AM05 gives Mg2Zn3S4Se (I-4m2, tetragonal) a volume per atom of 21.7 Å³/atom.
HSE gives Rb3OsSe4 (I4/mmm, tetragonal) an electronic DOS in a window of about ±0.2 eV centered on the Fermi energy of 0.166 states/eV per atom, a spin polarisation in the vicinity of the Fermi level of 9.42 % and a largest local spin magnetic moment μ_spin of 1.259 μB.
GGA-PBEsol predicts that Pt2RuAl4 (R3m, rhombohedral) has a formation energy from the elements of -0.38 eV/atom.
SOGGA gives Fe6CN2 (P-31m) (at 15 GPa) a volume per atom of 8.5 Å³/atom.
PET-OMat-S (machine-learned potential) predicts that Nb3AsS6 (P21/m, monoclinic) (remark: doubtful: it includes the strain energy of another functional's geometry) has a formation energy from the elements of -0.71 eV/atom.
v2-sregTM predicts that MgPt4PdSb (P4/mmm) (-1.5% biaxial strain in the (001) plane) has an electronic DOS in a window of about ±0.2 eV centered on the Fermi energy of 0.355 states/eV per atom.
HSE predicts that VNi (Pm-3m, cubic) (remark: without LO-TO splitting) has a top zone-centre optical mode of 286 cm⁻¹.
optPBE-vdW gives Al5N2Sb3 (Cm, monoclinic) (in the Ga5N2Sb3 lattice) an electronic DOS in a window of about ±0.2 eV centered on the Fermi energy of 0.122 states/eV per atom.